Simulation summary

crystal; system; functional; remark; ¹¹⁵In quadrupole coupling C_Q (eQV_zz/h) [MHz]
low-density a-InGaZnO₄ model with ρ = 5.24 g·cm⁻³; In atom (bonded to 5 O at 2.04 to 2.26 Å), quenched, defect-free, sample ID 5; HSE06 on r2SCAN geometries; "such values missed their lab check, which had only other elements; a learned potential made the glass"; 282